1. Li₂RbSb (Fm3̄m): HSE12 volume 25 Å³ per atom
2. AgCuLaY (F4̄3m): r2SCAN+SOC density of states within about 0.2 eV of the Fermi level 0.674 states/eV per atom
3. Al3Ru2 (P-3m1): optB88-vdW volume 16 Å³ per atom
4. AlAs₅Ga₂Y₂ (R3m): vdW-DF (remark: doubtful: it includes the strain energy of another functional's geometry) energy of formation -0.6 eV per atom